Formula, Case, Functional, Remark, Defect-induced increase in the s-electron population of the atom's sphere
glassy InGaZnO4, "Ga atom (with a share of the trapped electrons; neighbours O at 1.86, 1.87 and 1.99 Å; nearest metal Zn at 2.34 Å; 3.66 Å from the defect) at interstitial H (charge -1; as a hydroxyl; nearest metals Zn at 2.4 Å, Zn at 2.5 Å, Zn at 2.6 Å, In at 2.6 Å and Ga at 2.8 Å)", DFT-r2SCAN, "a learned potential made the glass; it may ionize in a larger cell; metals trap two of the electrons, and in HSE06 such forms are almost never as stable as charge +1", 0.12